First-principles data

With DFT-PBEsol, we obtain for a sheet of MoSe2 (-0.5% uniaxial strain along a shortest lattice vector) a calculated smallest valence-to-conduction band gap at the same k-point of 1.606 eV. Calculations on B2 AlNi (Pm-3m) (+1.6% (111) biaxial strain) with PET-OMat-S (machine-learned potential) yield a lowest ω_opt(Γ) (< 0 if imaginary) of 268.2 cm⁻¹.